crystal & system & method & remark & distance from Hf to its nearest bonded O neighbour [angstrom] & Hf-O bond length (max) [angstrom] & r(Hf_surf–N_ads) [angstrom] \\
\hline
hydroxylated monoclinic HfO2(-111), with 2.3 terminal OH, 2.3 bridging OH and 2.3 H2O per nm² & surface Hf atom (bonded to 6 O, and to N of the adsorbate; 1.9 Å below the adsorbate-free surface's top heavy atom) beside reacted Hf(NEtMe)4 (turned into C12H33HfN4 (with H from the slab, on Hf and O)), coverage 0.76 per nm² & r²SCAN+rVV10 & other products may be lower & 2.04 & 2.22 & 2.53 \\